Relaxed structures from a DFT study of Mn on Ta's site at the ⟨100⟩ edge dislocation in Ta (Im-3m)

They can include metastable forms and reference structures, such as a clean host or a free molecule. Learned potentials proposed many of the starting structures, and made any amorphous part.

The defect in the dipole's cell (MnTa407), relaxed in PBEsol with the first 198 atoms held:
408
Lattice="28.0768 0 0 0.112 27.8346 2.3206 0 0 9.2825" pbc="T T T"
Ta 1.74 1.215 2.318
Ta 12.309 1.242 2.318
Ta 5.327 1.472 2.318
Ta 8.729 1.502 2.318
Ta 17.715 3.101 2.318
Ta 21.093 3.052 2.319
Ta 24.468 3.122 2.318
Ta 14.313 3.249 2.318
Ta 27.883 3.274 2.318
Ta 3.347 3.497 2.319
Ta 10.697 3.538 2.317
Ta 7.019 3.828 2.317
Ta 16.106 5.436 2.319
Ta 19.435 5.353 2.319
Ta 22.764 5.365 2.319
Ta 26.097 5.458 2.318
Ta 1.37 5.593 2.318
Ta 12.763 5.572 2.317
Ta 4.778 5.749 2.321
Ta 9.258 5.774 2.313
Ta 17.836 7.697 2.318
Ta 21.106 7.659 2.319
Ta 24.381 7.711 2.319
Ta 14.589 7.81 2.318
Ta 27.636 7.831 2.318
Ta 2.739 8.019 2.319
Ta 11.427 8.005 2.315
Ta 5.71 8.284 2.317
Ta 8.484 8.375 2.315
Ta 0.963 10.323 2.319
Ta 13.211 10.316 2.317
Ta 4.005 10.595 2.318
Ta 10.188 10.617 2.316
Ta 7.082 10.804 2.316
Ta 5.515 13.109 2.318
Ta 8.672 13.114 2.316
Ta 3.933 15.4 2.317
Ta 10.266 15.406 2.318
Ta 7.101 15.495 2.317
Ta 5.497 17.825 2.317
Ta 8.721 17.83 2.318
Ta 7.118 20.176 2.318
Ta 5.461 22.47 2.318
Ta 8.789 22.482 2.318
Ta 3.756 24.713 2.319
Ta 10.51 24.734 2.319
Ta 7.131 24.783 2.318
Ta 1.984 26.882 2.318
Ta 12.273 26.921 2.318
Ta 5.442 27.041 2.318
Ta 8.841 27.06 2.318
Ta 14.161 1.058 4.639
Ta 28.016 1.079 4.639
Ta 3.553 1.359 4.638
Ta 10.469 1.425 4.638
Ta 7.043 1.525 4.638
Ta 19.401 3.06 4.639
Ta 22.783 3.075 4.639
Ta 16.023 3.164 4.639
Ta 26.164 3.188 4.639
Ta 1.551 3.376 4.639
Ta 12.562 3.352 4.638
Ta 5.207 3.688 4.639
Ta 8.789 3.801 4.638
Ta 21.1 5.344 4.639
Ta 17.769 5.387 4.64
Ta 24.431 5.407 4.639
Ta 14.436 5.5 4.639
Ta 27.765 5.52 4.638
Ta 11.097 5.629 4.637
Ta 3.053 5.663 4.64
Ta 6.778 5.936 4.645
Ta 16.206 7.748 4.639
Ta 19.47 7.666 4.639
Ta 22.744 7.674 4.64
Ta 26.014 7.767 4.639
Ta 1.161 7.909 4.639
Ta 12.992 7.902 4.637
Ta 4.266 8.111 4.638
Ta 9.918 8.076 4.635
Ta 7.119 8.6 4.637
Ta 2.487 10.444 4.639
Ta 11.692 10.442 4.636
Ta 5.509 10.768 4.638
Ta 8.679 10.779 4.637
Ta 3.943 13.016 4.638
Ta 10.246 13.026 4.637
Ta 7.096 13.143 4.637
Ta 5.514 15.464 4.637
Ta 8.687 15.472 4.638
Ta 7.109 17.841 4.638
Ta 5.48 20.161 4.638
Ta 8.754 20.169 4.639
Ta 7.124 22.491 4.639
Ta 5.441 24.76 4.639
Ta 8.823 24.775 4.639
Ta 3.726 26.98 4.638
Ta 10.546 27.007 4.639
Ta 7.143 27.07 4.639
Ta 1.74 1.215 6.959
Ta 12.309 1.242 6.959
Ta 5.327 1.472 6.959
Ta 8.729 1.501 6.959
Ta 17.715 3.101 6.96
Ta 21.093 3.052 6.96
Ta 24.468 3.122 6.959
Ta 14.313 3.249 6.96
Ta 27.883 3.274 6.959
Ta 3.347 3.497 6.96
Ta 10.697 3.538 6.958
Ta 7.019 3.828 6.959
Ta 16.106 5.436 6.96
Ta 19.435 5.353 6.96
Ta 22.764 5.365 6.96
Ta 26.097 5.458 6.959
Ta 1.37 5.593 6.959
Ta 12.763 5.572 6.958
Ta 4.778 5.749 6.962
Ta 9.258 5.774 6.954
Ta 17.836 7.697 6.96
Ta 21.106 7.659 6.961
Ta 24.381 7.711 6.96
Ta 14.589 7.81 6.959
Ta 27.636 7.831 6.959
Ta 2.739 8.019 6.96
Ta 11.427 8.005 6.956
Ta 5.71 8.284 6.958
Ta 8.484 8.375 6.956
Ta 0.963 10.323 6.96
Ta 13.211 10.316 6.958
Ta 4.005 10.595 6.959
Ta 10.188 10.617 6.957
Ta 7.082 10.804 6.958
Ta 5.515 13.109 6.959
Ta 8.672 13.114 6.957
Ta 3.933 15.4 6.958
Ta 10.266 15.406 6.959
Ta 7.101 15.495 6.958
Ta 5.497 17.825 6.958
Ta 8.721 17.83 6.959
Ta 7.118 20.176 6.959
Ta 5.461 22.47 6.96
Ta 8.789 22.482 6.959
Ta 3.756 24.713 6.96
Ta 10.51 24.734 6.96
Ta 7.131 24.783 6.959
Ta 1.984 26.882 6.959
Ta 12.273 26.921 6.959
Ta 5.442 27.041 6.959
Ta 8.841 27.06 6.96
Ta 14.162 1.058 9.28
Ta 28.016 1.079 9.28
Ta 3.553 1.359 9.279
Ta 10.469 1.425 9.279
Ta 7.043 1.525 9.279
Ta 19.401 3.06 9.28
Ta 22.783 3.075 9.28
Ta 16.023 3.164 9.28
Ta 26.164 3.188 9.28
Ta 1.551 3.376 9.28
Ta 12.562 3.352 9.279
Ta 5.206 3.688 9.28
Ta 8.789 3.801 9.279
Ta 21.1 5.343 9.28
Ta 17.769 5.387 9.281
Ta 24.431 5.407 9.279
Ta 14.436 5.5 9.28
Ta 27.765 5.52 9.279
Ta 11.097 5.629 9.277
Ta 3.053 5.663 9.281
Ta 6.778 5.936 9.285
Ta 16.206 7.748 9.28
Ta 19.47 7.666 9.28
Ta 22.744 7.674 9.281
Ta 26.014 7.767 9.28
Ta 1.161 7.909 9.28
Ta 12.992 7.902 9.277
Ta 4.266 8.111 9.279
Ta 9.918 8.076 9.276
Ta 7.119 8.6 9.277
Ta 2.487 10.444 9.28
Ta 11.692 10.442 9.277
Ta 5.509 10.768 9.279
Ta 8.679 10.779 9.277
Ta 3.943 13.016 9.279
Ta 10.246 13.026 9.278
Ta 7.096 13.143 9.278
Ta 5.514 15.464 9.278
Ta 8.687 15.472 9.279
Ta 7.109 17.841 9.278
Ta 5.48 20.161 9.279
Ta 8.754 20.169 9.28
Ta 7.125 22.491 9.279
Ta 5.441 24.76 9.28
Ta 8.823 24.775 9.28
Ta 3.726 26.98 9.279
Ta 10.546 27.007 9.279
Ta 7.143 27.07 9.279
Ta 19.809 19.49 2.202
Ta 22.492 19.514 2.202
Ta 19.386 0.774 2.318
Ta 22.781 0.788 2.319
Ta 15.952 0.913 2.319
Ta 26.235 0.947 2.319
Ta 19.503 10.01 2.318
Ta 22.725 10.013 2.319
Ta 16.317 10.122 2.318
Ta 25.92 10.129 2.32
Ta 21.122 12.349 2.319
Ta 17.959 12.44 2.318
Ta 24.289 12.44 2.318
Ta 14.856 12.645 2.319
Ta 27.401 12.644 2.319
Ta 2.403 12.883 2.319
Ta 11.79 12.893 2.318
Ta 19.552 14.738 2.317
Ta 22.709 14.734 2.317
Ta 16.451 14.962 2.317
Ta 25.815 14.956 2.316
Ta 0.817 15.196 2.319
Ta 13.382 15.204 2.319
Ta 21.14 17.027 2.323
Ta 24.21 17.243 2.309
Ta 18.063 17.251 2.311
Ta 15.032 17.528 2.321
Ta 27.257 17.514 2.32
Ta 2.301 17.708 2.32
Ta 11.914 17.718 2.321
Ta 16.825 19.837 2.325
Ta 25.476 19.814 2.326
Ta 0.586 20.005 2.322
Ta 13.643 20.023 2.321
Ta 3.842 20.124 2.319
Ta 10.39 20.136 2.319
Ta 18.964 22.056 2.336
Ta 23.41 22.051 2.3
Ta 26.845 22.237 2.319
Ta 15.465 22.257 2.319
Ta 2.124 22.378 2.321
Ta 12.12 22.396 2.319
Ta 21.202 23.988 2.303
Ta 17.525 24.295 2.314
Ta 24.849 24.314 2.308
Ta 0.333 24.56 2.321
Ta 13.914 24.585 2.32
Ta 19.498 26.323 2.315
Ta 22.891 26.347 2.311
Ta 15.916 26.59 2.317
Ta 26.469 26.609 2.317
Ta 17.68 0.826 4.641
Ta 21.082 0.759 4.643
Ta 24.495 0.851 4.642
Ta 21.113 9.996 4.641
Ta 17.902 10.051 4.639
Ta 24.329 10.058 4.641
Ta 14.752 10.213 4.638
Ta 27.493 10.219 4.64
Ta 19.537 12.37 4.64
Ta 22.708 12.372 4.641
Ta 16.401 12.532 4.639
Ta 25.852 12.531 4.639
Ta 0.864 12.763 4.639
Ta 13.32 12.764 4.638
Ta 21.128 14.704 4.641
Ta 17.986 14.831 4.641
Ta 24.277 14.826 4.639
Ta 14.924 15.09 4.639
Ta 27.349 15.081 4.64
Ta 2.364 15.31 4.638
Ta 11.836 15.318 4.639
Ta 19.558 17.087 4.641
Ta 22.711 17.078 4.64
Ta 16.567 17.42 4.642
Ta 25.716 17.404 4.639
Ta 0.721 17.62 4.639
Ta 13.491 17.632 4.64
Ta 3.893 17.779 4.637
Ta 10.325 17.788 4.639
Ta 21.124 19.273 4.641
Ta 23.903 19.73 4.641
Ta 18.383 19.783 4.642
Ta 15.252 19.938 4.642
Ta 27.049 19.925 4.639
Ta 2.207 20.069 4.639
Ta 12.023 20.083 4.639
Ta 21.388 21.915 4.634
Ta 17.133 22.197 4.641
Ta 25.151 22.158 4.639
Ta 0.449 22.314 4.64
Ta 13.792 22.33 4.639
Ta 3.791 22.428 4.639
Ta 10.457 22.446 4.638
Ta 19.431 24.047 4.64
Ta 23.005 24.127 4.64
Ta 26.648 24.45 4.639
Ta 15.668 24.48 4.64
Ta 2.055 24.647 4.639
Ta 12.203 24.669 4.639
Ta 21.185 26.31 4.639
Ta 17.754 26.41 4.639
Ta 24.657 26.461 4.64
Ta 0.198 26.75 4.639
Ta 14.065 26.774 4.639
Ta 19.382 0.771 6.96
Ta 22.785 0.788 6.96
Ta 15.952 0.911 6.96
Ta 26.233 0.946 6.96
Ta 19.503 10.01 6.961
Ta 22.725 10.013 6.962
Ta 16.317 10.122 6.959
Ta 25.92 10.129 6.961
Ta 21.121 12.349 6.962
Ta 17.959 12.441 6.962
Ta 24.29 12.439 6.963
Ta 14.856 12.646 6.959
Ta 27.401 12.644 6.959
Ta 2.402 12.883 6.958
Ta 11.79 12.893 6.957
Ta 19.552 14.738 6.966
Ta 22.709 14.734 6.963
Ta 16.451 14.961 6.964
Ta 25.815 14.956 6.964
Ta 0.817 15.196 6.96
Ta 13.383 15.204 6.96
Ta 21.14 17.026 6.958
Ta 24.209 17.243 6.97
Ta 18.062 17.251 6.971
Ta 15.032 17.528 6.961
Ta 27.256 17.514 6.958
Ta 2.301 17.708 6.956
Ta 11.914 17.718 6.958
Ta 16.826 19.837 6.96
Ta 25.477 19.814 6.953
Ta 0.585 20.005 6.957
Ta 13.643 20.023 6.959
Ta 3.842 20.125 6.959
Ta 10.39 20.136 6.959
Ta 18.966 22.056 6.95
Ta 23.408 22.05 6.975
Ta 26.845 22.237 6.96
Ta 15.465 22.257 6.961
Ta 2.124 22.379 6.959
Ta 12.12 22.396 6.958
Ta 21.202 23.989 6.976
Ta 17.526 24.294 6.966
Ta 24.848 24.314 6.97
Ta 0.333 24.56 6.958
Ta 13.914 24.585 6.958
Ta 19.499 26.323 6.964
Ta 22.891 26.347 6.968
Ta 15.916 26.59 6.962
Ta 26.469 26.609 6.962
Ta 19.807 19.49 7.084
Ta 22.49 19.514 7.08
Ta 17.681 0.826 9.279
Ta 21.082 0.758 9.277
Ta 24.495 0.852 9.279
Ta 21.113 9.998 9.282
Ta 17.902 10.052 9.28
Ta 24.329 10.059 9.282
Ta 14.751 10.212 9.28
Ta 27.494 10.219 9.281
Ta 19.535 12.375 9.282
Ta 22.71 12.377 9.282
Ta 16.399 12.532 9.28
Ta 25.855 12.531 9.281
Ta 0.866 12.762 9.28
Ta 13.318 12.762 9.279
Ta 21.13 14.712 9.282
Ta 17.996 14.846 9.282
Ta 24.266 14.841 9.281
Ta 14.92 15.083 9.281
Ta 27.353 15.077 9.281
Ta 2.366 15.309 9.279
Ta 11.833 15.316 9.28
Ta 19.599 17.148 9.283
Ta 22.671 17.142 9.281
Ta 16.546 17.4 9.283
Ta 25.741 17.383 9.28
Ta 0.733 17.619 9.28
Ta 13.48 17.629 9.281
Ta 3.892 17.78 9.278
Ta 10.325 17.789 9.28
Mn 21.123 19.109 9.283
Ta 23.992 19.71 9.28
Ta 18.324 19.768 9.285
Ta 15.238 19.934 9.283
Ta 27.067 19.925 9.28
Ta 2.208 20.07 9.28
Ta 12.022 20.085 9.28
Ta 21.343 21.62 9.28
Ta 17.13 22.199 9.282
Ta 25.172 22.163 9.279
Ta 0.459 22.316 9.281
Ta 13.787 22.331 9.28
Ta 3.79 22.428 9.281
Ta 10.458 22.447 9.279
Ta 19.452 23.988 9.281
Ta 22.954 24.067 9.28
Ta 15.662 24.478 9.281
Ta 26.667 24.454 9.28
Ta 2.056 24.648 9.281
Ta 12.203 24.67 9.28
Ta 21.183 26.278 9.281
Ta 17.761 26.399 9.281
Ta 24.65 26.447 9.281
Ta 0.204 26.755 9.28
Ta 14.061 26.776 9.28

The defect in the dipole's cell (MnTa407), relaxed in PBEsol with the first 198 atoms held:
408
Lattice="28.0768 0 0 0.112 27.8346 2.3206 0 0 9.2825" pbc="T T T"
Ta 26.24 0.953 2.319
Ta 1.74 1.215 2.318
Ta 12.309 1.242 2.318
Ta 5.327 1.472 2.318
Ta 8.729 1.502 2.318
Ta 17.715 3.101 2.318
Ta 21.093 3.052 2.319
Ta 24.468 3.122 2.318
Ta 14.313 3.249 2.318
Ta 27.883 3.274 2.318
Ta 3.347 3.497 2.319
Ta 10.697 3.538 2.317
Ta 7.019 3.828 2.317
Ta 16.106 5.436 2.319
Ta 19.435 5.353 2.319
Ta 22.764 5.365 2.319
Ta 26.097 5.458 2.318
Ta 1.37 5.593 2.318
Ta 12.763 5.572 2.317
Ta 4.778 5.749 2.321
Ta 9.258 5.774 2.313
Ta 17.836 7.697 2.318
Ta 21.106 7.659 2.319
Ta 24.381 7.711 2.319
Ta 14.589 7.81 2.318
Ta 27.636 7.831 2.318
Ta 2.739 8.019 2.319
Ta 11.427 8.005 2.315
Ta 5.71 8.284 2.317
Ta 8.484 8.375 2.315
Ta 0.963 10.323 2.319
Ta 4.005 10.595 2.318
Ta 10.188 10.617 2.316
Ta 7.082 10.804 2.316
Ta 2.404 12.882 2.318
Ta 5.515 13.109 2.318
Ta 8.672 13.114 2.316
Ta 3.933 15.4 2.317
Ta 7.101 15.495 2.317
Ta 5.497 17.825 2.317
Ta 3.844 20.124 2.318
Ta 7.118 20.176 2.318
Ta 5.461 22.47 2.318
Ta 3.756 24.713 2.319
Ta 7.131 24.783 2.318
Ta 1.984 26.882 2.318
Ta 5.442 27.041 2.318
Ta 8.841 27.06 2.318
Ta 28.016 1.079 4.639
Ta 3.553 1.359 4.638
Ta 10.469 1.425 4.638
Ta 7.043 1.525 4.638
Ta 19.401 3.06 4.639
Ta 22.783 3.075 4.639
Ta 16.023 3.164 4.639
Ta 26.164 3.188 4.639
Ta 1.551 3.376 4.639
Ta 12.562 3.352 4.638
Ta 5.207 3.688 4.639
Ta 8.789 3.801 4.638
Ta 21.1 5.344 4.639
Ta 17.769 5.387 4.64
Ta 24.431 5.407 4.639
Ta 14.436 5.5 4.639
Ta 27.765 5.52 4.638
Ta 11.097 5.629 4.637
Ta 3.053 5.663 4.64
Ta 6.778 5.936 4.645
Ta 16.206 7.748 4.639
Ta 19.47 7.666 4.639
Ta 22.744 7.674 4.64
Ta 26.014 7.767 4.639
Ta 1.161 7.909 4.639
Ta 12.992 7.902 4.637
Ta 4.266 8.111 4.638
Ta 9.918 8.076 4.635
Ta 7.119 8.6 4.637
Ta 27.495 10.216 4.64
Ta 2.487 10.444 4.639
Ta 11.692 10.442 4.636
Ta 5.509 10.768 4.638
Ta 8.679 10.779 4.637
Ta 3.943 13.016 4.638
Ta 7.096 13.143 4.637
Ta 2.367 15.309 4.639
Ta 5.514 15.464 4.637
Ta 8.687 15.472 4.638
Ta 3.894 17.779 4.637
Ta 7.109 17.841 4.638
Ta 5.48 20.161 4.638
Ta 3.793 22.427 4.64
Ta 7.124 22.491 4.639
Ta 2.06 24.647 4.64
Ta 5.441 24.76 4.639
Ta 8.823 24.775 4.639
Ta 0.208 26.756 4.639
Ta 3.726 26.98 4.638
Ta 10.546 27.007 4.639
Ta 7.143 27.07 4.639
Ta 26.24 0.953 6.96
Ta 1.74 1.215 6.959
Ta 12.309 1.242 6.959
Ta 5.327 1.472 6.959
Ta 8.729 1.501 6.959
Ta 17.715 3.101 6.96
Ta 21.093 3.052 6.96
Ta 24.468 3.122 6.959
Ta 14.313 3.249 6.96
Ta 27.883 3.274 6.959
Ta 3.347 3.497 6.96
Ta 10.697 3.538 6.958
Ta 7.019 3.828 6.959
Ta 16.106 5.436 6.96
Ta 19.435 5.353 6.96
Ta 22.764 5.365 6.96
Ta 26.097 5.458 6.959
Ta 1.37 5.593 6.959
Ta 12.763 5.572 6.958
Ta 4.778 5.749 6.962
Ta 9.258 5.774 6.954
Ta 17.836 7.697 6.96
Ta 21.106 7.659 6.961
Ta 24.381 7.711 6.96
Ta 14.589 7.81 6.959
Ta 27.636 7.831 6.959
Ta 2.739 8.019 6.96
Ta 11.427 8.005 6.956
Ta 5.71 8.284 6.958
Ta 8.484 8.375 6.956
Ta 0.963 10.323 6.96
Ta 4.005 10.595 6.959
Ta 10.188 10.617 6.957
Ta 7.082 10.804 6.958
Ta 2.404 12.882 6.959
Ta 5.515 13.109 6.959
Ta 8.672 13.114 6.957
Ta 3.933 15.4 6.958
Ta 7.101 15.495 6.958
Ta 5.497 17.825 6.958
Ta 3.844 20.124 6.959
Ta 7.118 20.176 6.959
Ta 5.461 22.47 6.96
Ta 3.756 24.713 6.96
Ta 7.131 24.783 6.959
Ta 1.984 26.882 6.959
Ta 5.442 27.041 6.959
Ta 8.841 27.06 6.96
Ta 28.016 1.079 9.28
Ta 3.553 1.359 9.279
Ta 10.469 1.425 9.279
Ta 7.043 1.525 9.279
Ta 19.401 3.06 9.28
Ta 22.783 3.075 9.28
Ta 16.023 3.164 9.28
Ta 26.164 3.188 9.28
Ta 1.551 3.376 9.28
Ta 12.562 3.352 9.279
Ta 5.206 3.688 9.28
Ta 8.789 3.801 9.279
Ta 21.1 5.343 9.28
Ta 17.769 5.387 9.281
Ta 24.431 5.407 9.279
Ta 14.436 5.5 9.28
Ta 27.765 5.52 9.279
Ta 11.097 5.629 9.277
Ta 3.053 5.663 9.281
Ta 6.778 5.936 9.285
Ta 16.206 7.748 9.28
Ta 19.47 7.666 9.28
Ta 22.744 7.674 9.281
Ta 26.014 7.767 9.28
Ta 1.161 7.909 9.28
Ta 12.992 7.902 9.277
Ta 4.266 8.111 9.279
Ta 9.918 8.076 9.276
Ta 7.119 8.6 9.277
Ta 27.495 10.216 9.28
Ta 2.487 10.444 9.28
Ta 11.692 10.442 9.277
Ta 5.509 10.768 9.279
Ta 8.679 10.779 9.277
Ta 3.943 13.016 9.279
Ta 7.096 13.143 9.278
Ta 2.367 15.309 9.279
Ta 5.514 15.464 9.278
Ta 8.687 15.472 9.279
Ta 3.894 17.779 9.278
Ta 7.109 17.841 9.278
Ta 5.48 20.161 9.279
Ta 3.793 22.427 9.28
Ta 7.125 22.491 9.279
Ta 2.06 24.647 9.28
Ta 5.441 24.76 9.28
Ta 8.823 24.775 9.28
Ta 0.208 26.756 9.28
Ta 3.726 26.98 9.279
Ta 10.546 27.007 9.279
Ta 7.143 27.07 9.279
Ta 19.377 0.767 2.313
Ta 22.78 0.798 2.319
Ta 15.958 0.903 2.312
Ta 19.507 10.006 2.319
Ta 22.73 10.016 2.32
Ta 16.318 10.116 2.318
Ta 25.921 10.133 2.32
Ta 13.21 10.316 2.317
Ta 21.127 12.349 2.32
Ta 17.958 12.424 2.319
Ta 24.289 12.453 2.32
Ta 14.847 12.633 2.317
Ta 27.398 12.65 2.319
Ta 11.784 12.892 2.317
Ta 19.549 14.721 2.319
Ta 22.694 14.768 2.319
Ta 16.432 14.94 2.319
Ta 25.802 14.972 2.319
Ta 0.813 15.198 2.318
Ta 13.371 15.202 2.318
Ta 10.263 15.408 2.318
Ta 21.097 17.072 2.319
Ta 18.026 17.231 2.32
Ta 24.188 17.276 2.318
Ta 15 17.521 2.32
Ta 27.244 17.514 2.318
Ta 2.297 17.707 2.317
Ta 11.899 17.722 2.318
Ta 8.721 17.832 2.318
Mn 19.54 19.117 2.32
Ta 22.426 19.601 2.318
Ta 25.461 19.83 2.319
Ta 16.783 19.894 2.321
Ta 0.58 19.997 2.319
Ta 13.622 20.018 2.319
Ta 10.385 20.143 2.318
Ta 19.793 21.571 2.32
Ta 23.397 22.085 2.318
Ta 26.851 22.239 2.319
Ta 15.397 22.29 2.32
Ta 2.126 22.372 2.319
Ta 12.113 22.399 2.318
Ta 8.791 22.485 2.317
Ta 21.251 24.01 2.319
Ta 17.756 24.051 2.319
Ta 24.877 24.33 2.318
Ta 0.343 24.559 2.319
Ta 13.887 24.602 2.318
Ta 10.513 24.737 2.318
Ta 19.486 26.289 2.319
Ta 22.907 26.373 2.319
Ta 16.002 26.49 2.319
Ta 26.491 26.624 2.319
Ta 12.272 26.927 2.317
Ta 20.976 19.342 4.495
Ta 17.677 0.823 4.639
Ta 21.076 0.766 4.64
Ta 24.496 0.861 4.64
Ta 14.177 1.043 4.639
Ta 17.905 10.045 4.638
Ta 21.118 9.998 4.64
Ta 24.33 10.065 4.641
Ta 14.75 10.206 4.638
Ta 19.54 12.364 4.641
Ta 22.712 12.386 4.64
Ta 16.393 12.516 4.637
Ta 25.851 12.542 4.64
Ta 0.862 12.764 4.639
Ta 13.312 12.758 4.639
Ta 10.245 13.027 4.637
Ta 21.128 14.705 4.638
Ta 17.974 14.798 4.641
Ta 24.261 14.852 4.637
Ta 14.902 15.075 4.638
Ta 27.342 15.084 4.639
Ta 11.826 15.317 4.638
Ta 19.532 17.043 4.65
Ta 22.666 17.131 4.634
Ta 16.516 17.38 4.64
Ta 25.704 17.405 4.637
Ta 0.717 17.618 4.639
Ta 13.471 17.637 4.637
Ta 10.322 17.793 4.642
Ta 18.287 19.674 4.56
Ta 23.908 19.724 4.638
Ta 15.242 19.937 4.636
Ta 27.048 19.922 4.64
Ta 2.208 20.063 4.638
Ta 12.02 20.097 4.641
Ta 8.754 20.171 4.64
Ta 17.202 22.17 4.569
Ta 25.168 22.161 4.632
Ta 0.459 22.307 4.639
Ta 13.794 22.336 4.649
Ta 10.456 22.455 4.642
Ta 19.475 24 4.626
Ta 23.067 24.19 4.64
Ta 15.727 24.44 4.617
Ta 26.678 24.456 4.637
Ta 12.21 24.674 4.645
Ta 21.174 26.311 4.642
Ta 17.773 26.377 4.624
Ta 24.691 26.492 4.641
Ta 14.101 26.756 4.632
Ta 21.58 21.925 4.778
Ta 19.377 0.768 6.965
Ta 22.781 0.798 6.961
Ta 15.958 0.903 6.967
Ta 19.508 10.007 6.961
Ta 22.729 10.016 6.962
Ta 16.316 10.115 6.958
Ta 25.919 10.134 6.961
Ta 13.21 10.316 6.958
Ta 17.959 12.421 6.96
Ta 21.125 12.352 6.961
Ta 24.287 12.453 6.961
Ta 14.851 12.635 6.959
Ta 27.397 12.65 6.96
Ta 11.784 12.892 6.958
Ta 19.552 14.729 6.961
Ta 22.701 14.761 6.96
Ta 16.427 14.933 6.96
Ta 25.8 14.971 6.96
Ta 0.81 15.199 6.96
Ta 13.371 15.201 6.959
Ta 10.267 15.409 6.959
Ta 21.132 17.061 6.96
Ta 18.019 17.203 6.961
Ta 24.171 17.282 6.959
Ta 15.011 17.525 6.961
Ta 27.233 17.517 6.96
Ta 2.297 17.706 6.958
Ta 11.911 17.724 6.96
Ta 8.722 17.831 6.958
Ta 19.705 19.429 6.961
Ta 22.419 19.603 6.961
Ta 16.825 19.844 6.961
Ta 25.463 19.821 6.96
Ta 0.584 19.996 6.96
Ta 13.655 20.035 6.961
Ta 10.394 20.143 6.959
Ta 19.011 22.036 6.964
Ta 23.517 22.085 6.959
Ta 26.86 22.233 6.96
Ta 15.497 22.263 6.96
Ta 2.126 22.371 6.96
Ta 12.136 22.404 6.959
Ta 8.793 22.485 6.958
Ta 21.2 24.042 6.961
Ta 17.554 24.251 6.96
Ta 24.922 24.359 6.96
Ta 0.347 24.557 6.96
Ta 13.954 24.58 6.959
Ta 10.52 24.738 6.959
Ta 19.473 26.336 6.959
Ta 22.91 26.372 6.96
Ta 15.953 26.563 6.96
Ta 26.5 26.627 6.96
Ta 12.294 26.917 6.958
Ta 21.582 21.924 9.141
Ta 17.669 0.815 9.281
Ta 21.081 0.762 9.281
Ta 24.497 0.859 9.281
Ta 14.189 1.03 9.281
Ta 17.905 10.045 9.28
Ta 21.118 9.998 9.282
Ta 24.331 10.065 9.282
Ta 14.75 10.207 9.28
Ta 19.54 12.364 9.28
Ta 22.712 12.386 9.283
Ta 16.394 12.516 9.281
Ta 25.851 12.542 9.28
Ta 0.862 12.764 9.28
Ta 13.311 12.758 9.278
Ta 10.245 13.027 9.277
Ta 21.128 14.706 9.283
Ta 17.973 14.798 9.281
Ta 24.261 14.852 9.283
Ta 14.902 15.074 9.282
Ta 27.343 15.085 9.28
Ta 11.826 15.317 9.28
Ta 19.532 17.043 9.272
Ta 22.665 17.13 9.285
Ta 16.516 17.381 9.282
Ta 25.703 17.405 9.283
Ta 0.718 17.618 9.279
Ta 13.471 17.637 9.283
Ta 10.321 17.793 9.277
Ta 23.909 19.724 9.281
Ta 15.242 19.938 9.286
Ta 27.047 19.922 9.281
Ta 2.208 20.064 9.281
Ta 12.019 20.097 9.278
Ta 8.754 20.171 9.277
Ta 25.167 22.162 9.288
Ta 0.46 22.308 9.281
Ta 13.794 22.336 9.269
Ta 10.456 22.455 9.275
Ta 19.475 24 9.294
Ta 23.066 24.191 9.28
Ta 15.726 24.442 9.302
Ta 26.679 24.456 9.283
Ta 12.21 24.675 9.273
Ta 21.174 26.311 9.277
Ta 17.773 26.378 9.296
Ta 24.692 26.492 9.28
Ta 14.101 26.756 9.286
Ta 20.974 19.341 9.425
Ta 18.287 19.676 9.363
Ta 17.2 22.171 9.355
